DFT-PBEsol gives CuPN<sub>2</sub> in I-42d an elastic modulus C<sub>13</sub> of 181.6 GPa, an elastic modulus C<sub>33</sub> of 355.3 GPa, an elastic modulus C<sub>44</sub> of 127.9 GPa, an isotropic Poisson ratio (VRH) of 0.300, a polycrystalline longitudinal sound velocity of 8.241 km s⁻¹ and a polycrystalline shear wave velocity of 4.408 km s⁻¹.
DFT-PBEsol predicts that ZnSnSe in P3m1 has an elastic modulus C<sub>13</sub> of 46.45 GPa, an elastic modulus C<sub>33</sub> of 94.69 GPa, an elastic modulus C<sub>44</sub> of 31.67 GPa, an isotropic Poisson ratio (VRH) of 0.306, a polycrystalline longitudinal sound velocity of 3.719 km s⁻¹ and a polycrystalline shear wave velocity of 1.968 km s⁻¹.